DFT results

DD-r²SCAN gives the Cl–La complex (ClO–LaZr) in monoclinic zirconium oxide in #14 (lowest-energy configuration for each charge state) (remark: its two charges lie on unlike sites or axes; not checked against measurements) a charge-state transition level (2+/0) referenced to the VBM of 0.98 eV, a pressure dependence of the (+2/0) level above EV, d(ET − EV)/dP of -17 meV/GPa and a rate of change with pressure of EC − ET for the (+2/0) level of 19 meV/GPa.

RPBE//rev-vdW-DF2 predicts that the reaction AlH3(N(CH3)3)* → AlH3* + N(CH3)3* on Al/Co-terminated CoAl(110) precovered with 14.3 Al per nm² (0.91 nm² cell) has an activation energy from the adsorbed reactant of 0.60 eV and an apparent activation barrier, referenced to the gas-phase reactant of -0.39 eV.